formula; symmetry; system; theory; result; measured
In2Ga3AlAs6; P1; (001) plane strained biaxially by +1.2%; r2SCAN; "unit-cell parameter a 4.143 Å; unit cell dimension b 6.720 Å; length of lattice vector c 10.98 Å; density 5.063 g/cm³; mean NN distance 2.495 Å; shortest Ga–neighbor distance in the first coordination shell 2.457 Å"; -
Sn2PtS3Se3; Cm; +0.8% biaxial strain in the (001) plane; optB88-vdW; "strain energy 1.199 meV atom⁻¹; mean biaxial stress (tension positive) 1.005 GPa"; -
luzonite AlGa3As4; P-43m; -; HSE06; calculated band gap 1.7 eV; Ga0.75Al0.25As (alloy, F-43m): band gap 1.81 eV (film, 300 K, direct, reflectivity)
Hf2ZrTaSe8; -; sheet, +1% in-plane uniaxial strain perpendicular to the shortest lattice vector; PET-OMat-S (machine-learned potential); "strain energy 0.803 meV atom⁻¹; in-plane uniaxial stress (+ tensile, − compressive) 0.639 N/m"; -